r2SCAN+rVV10 with HSE06 band edges predicts that TaIr3(100)/Ba2ZrO4(001) (remark: this method failed a lab check: a barrier's change between two metals on one substrate) has an electron barrier of 0.26 eV and a hole barrier of 4.35 eV.
r2SCAN+rVV10 with HSE06 band edges predicts that monolayer CdPSe3 stacked on monolayer WTe2 has an electron barrier from the lower sheet into the upper of -0.266 eV.